Calculated properties

[DFT-r2SCAN] Sr3Hf3HO8 in I4, far pair: minimum H–H separation = 5.787 Å